Simulation summary

| crystal | space group | system | functional | remark | result |
|---|---|---|---|---|---|
| low-density a-InGaZnO4 (ρ = 5.24 g/cm³) | - | O atom (bonded to 1 In, 1 Ga and 1 Zn; 2.69 Å from the defect) at an O vacancy (charge 0; the missing O was bonded to 1 In, 1 Ga and 1 Zn; nearest metals In at 1.4 Å, Ga at 1.4 Å, Zn at 2.6 Å, Zn at 3.4 Å and Zn at 3.5 Å) | r2SCAN meta-GGA | such values missed their lab check; a learned potential made the glass | ¹⁷O QCC (C_Q) 5.38 MHz; quadrupole asymmetry parameter η 0.13 |
| hexagonal Ti2AlC | P6_3/mmc | migration of the Al vacancy, self-diffusion | RPBE on r2SCAN geometries | the same calculation in r2SCAN missed its lab check; diffusion in real samples may be far faster | equilibrium-vacancy diffusion activation energy with μ_Al set to bulk Al 3.56 eV |
| Ir(111) slab with a p(2×2) array of O adatoms in threefold fcc positions (¼ monolayer) | - | surface Ir atom (bonded to O and 9 Ir, and to Zr of the adsorbate; 1.3 Å below the adsorbate-free surface's top heavy atom) beside intact adsorbed Zr(NMe2)4, coverage 0.98 per nm² | r2SCAN ΔSCF on r2SCAN+rVV10 geometries | its lab check passed, but had no case like this | Ir 4f7/2 BE (vs. EF, one-point calibration to experiment) 60.72 eV; Ir 4f7/2 core-level shift with respect to the substrate line -0.09 eV; ΔBE_initial(Ir 4f7/2) vs. substrate peak -0.24 eV; screening component of the substrate-referenced iridium 4f7/2 binding-energy shift 0.15 eV |
| hexagonal Ru | P6_3/mmc | solute element Al at the (0001)-oriented free surface, unreconstructed, with the B step (close-packed, with a triangular microfacet), on the vicinal (01-19) surface with terraces 10.5 Å wide on average, between A and B steps in turn, one Al per 8.1 Å of step, with Al attached to the step as an adatom | DFT (PBEsol) | converged only to about 0.04 eV | change in work function (Φ − Φ_clean) -0.03 eV |
| boron-doped Al0.75Sc0.25N, hexagonal BN-like polymorph with planarity enforced, 8.33% cation-site doping | - | clamped to the wurtzite phase's (0001) plane at -3% biaxial strain, one quasi-random Al32Sc12B4N48 cell | HSE06 on r2SCAN+rVV10 geometries | this method missed its lab check | computed band-gap energy (counting any defect levels) 3.5 eV |
| c-BP | - | N_i, charge +1, no free-carrier scattering, 1e20 defects/cm³ | HSE06 (partly with r2SCAN force constants) + T-matrix and Boltzmann transport | the same calculation in r2SCAN missed its lab check on dopants that give free carriers; from a small supercell, whose images affect the defect strongly | lattice thermal conductivity κL at 300 K with the defect modeled as a massless force-constant perturbation 217 W m⁻¹ K⁻¹ |
| reaction of MoCl5 with SiHCl3 to form Mo(SiCl3)Cl4 and HCl in the gas phase | - | - | transition-state theory with Eckart tunneling on ωB97M-V//ωB97X-D3(BJ) | not checked against measurements | base-10 logarithm of the high-pressure-limit probability of reaction per collision at 100 °C -21.3; base-10 logarithm of the high-pressure-limit probability of reaction per collision at 200 °C -18.1; base-10 logarithm of the high-pressure-limit probability of reaction per collision at 300 °C -16.0; base-10 logarithm of the high-pressure-limit probability of reaction per collision at 400 °C -14.5 |
| AlN(10-10) (clean surface) | - | Cl atom (in Cl3Si; bonded to Si, and to Al of the surface) of reacted SiCl4 (split into Cl3Si (on Al and N) and Cl (on Al)), coverage 1.08 per nm² | r2SCAN+rVV10 | other products may be lower | interatomic distance between bonded Cl and Si atoms 2.20 Å; d(Cl–Al_surf) 2.30 Å; height relative to the topmost heavy atom of the surface before adsorption 2.1 Å |
| amorphous Al2O3 with 7.2 OH per nm² | - | reaction O-H* + Ru(EtCp)2 → O-Ru(EtCp)* + EtCpH (Ru(EtCp)2 = bis(ethylcyclopentadienyl)ruthenium), 1.11 nm² cell, gas at 10 Pa | transition-state theory on rev-vdW-DF2//r2SCAN+rVV10 | this method missed its lab check on sticking probabilities; includes a surface proton's move; one patch of a glass that a learned potential made; the slab has a lower form | kB T² d ln k/dT for the reaction from the adsorbed state at 250 °C 1.88 eV; log10 of the first-order rate constant for reaction of the adsorbed species, in s⁻¹, at 250 °C -6.7 |
| orthorhombic W3CoB3 | Cmcm | r2SCAN structure, axes a < b < c | r2SCAN + Boltzmann transport with a constant mean free path | this method missed its lab check; the mean Hall coefficient's sign depends on the scattering that is assumed; the bands' parts of the mean Hall coefficient nearly cancel, so unequal scattering could change even its sign | weak-field ordinary Hall coefficient at 295 K with the magnetic field along the a axis 3.13 ×10⁻¹⁰ m³/C; ordinary RH (B ∥ b, B → 0, 295 K) 3.76 ×10⁻¹⁰ m³/C; normal Hall coefficient at 295 K in a weak magnetic field parallel to c (negative for n-type conduction) -4.25 ×10⁻¹⁰ m³/C; orientation-averaged normal Hall coefficient at 295 K (low field, negative for n-type conduction) 0.881 ×10⁻¹⁰ m³/C |
| amorphous 3:1:1 indium-gallium-zinc oxide | - | In atom (bonded to 6 O at 2.11 to 2.33 Å), defect-free, quenched sample 4 | HSE06 on r2SCAN geometries | such values missed their lab check, which had only other elements; a learned potential made the glass | ¹¹⁵In NQCC (C_Q) -193 MHz |
| wurtzite GaN with Ca on 8.33% of the cation sites and Zr on 8.33% of the cation sites | - | stress-free, one quasi-random Ga40Ca4Zr4N48 cell, uniform polarization reversal through the layered hexagonal structure | HSE06 on r2SCAN+rVV10 geometries | not checked against measurements | energy barrier for polarization reversal 345.5 meV per formula unit |